Calculated properties

When U$_3$Cu$_3$P$_4$ (I$\bar{4}$3d, No. 220) is calculated with GGA-PBE, the net magnetic moment μ is 0.00 μB/atom.
When Rb$_2$LiVCl$_6$ (R$\bar{3}$m, No. 166) is calculated with r2SCAN+U, the crystal density is 2.92 g/cc and the energy relative to competing phases is -14 meV per atom.
When Bi2ThO4Cl2 (I4/mmm) is calculated with r²SCAN, the crystal density is 8.22 g/cc and the cohesion energy is 5.02 eV atom⁻¹.
When CeNpO$_4$ (Fd$\bar{3}$m, No. 227) is calculated with r2SCAN+U, the crystal density is 9.14 g/cc and the energy relative to competing phases is 1 meV per atom.
We ran r²SCAN on ZrAl$_2$Si (I4/mmm, No. 139) and found that its net magnetic moment μ is 0.00 μB/atom.
We ran r²SCAN on LaYNb$_2$O$_8$ (C2, No. 5) and found that its crystal density is 5.71 g/cc and its cohesion energy is 7.07 eV atom⁻¹.
We ran HSEsol on RbBiHf$_2$O$_6$ (Amm2, No. 38) and found that its average volume per atom is 14.0 Å³ per atom.
When orthorhombic LaFeO3 (Pnma) is calculated with PBE+U, the computed E$_g$ is 2.09 eV.
When Mn$_3$Sb$_4$ (C2/m, No. 12) is calculated with GGA-PBE, the computed E$_g$ is 0.00 eV.
When HfNb$_4$BC$_4$ (R$\bar{3}$m, No. 166) is calculated with r²SCAN, the net magnetic moment μ is 0.00 μB/atom.
When PbCdF4 (P4/mmm) is calculated with r²SCAN, the average volume per atom is 15.0 Å³ per atom.
We ran r2SCAN+rVV10 on ordered MnSe$_{0.5}$S$_{0.5}$ (I$\bar{4}$2d, No. 122) and found that its crystal density is 4.05 g/cc, its energy relative to competing phases is 14 meV per atom and its cohesion energy is 4.18 eV atom⁻¹.